Calculated properties

Task: estimate the DFT-PBEsol result for Ti3Mo5 (space group #69).
Answer: lowest optical phonon frequency at Γ (imaginary shown as negative) 158.7 cm-1, electron-phonon coupling parameter 0.641 and electron mean free path at room temperature 4.455 nm

Q: What does DFT-PBEsol give for MgRh5 (space group #189) (+2% biaxial strain in the (0001) plane, other dimensions held)?
A: The calculated VBM–CBM gap is 0.0 eV.